Calculated properties

the aqueous equilibrium [Sb(OH)3] + H2O ⇌ [Sb(OH)4]⁻ + H⁺; ωB97M-V/C-PCM//B3LYP-D4 with no outer waters and a literature proton hydration energy (remark: the same calculation in ωB97M-V/SMD missed its lab check); acid dissociation exponent at 25 °C: 13.7
formation of neutral [Fe(OH)2(H2O)4] and H⁺ from the [Fe(OH)(H2O)5]⁺ cation in water; r²SCAN-D4/SMD//B3LYP-D4 with 12 explicit outer waters (remark: the same calculation in ωB97M-V/SMD missed its lab check; the method's mean absolute error on like measurements is 2.6 log units); acid dissociation exponent at 25 °C: 7.8